First-principles data

compound, method, surface energy per unit area [J m-2]
(101)-oriented zircon-type NbBO₄ surface, r2SCAN+rVV10, 1.1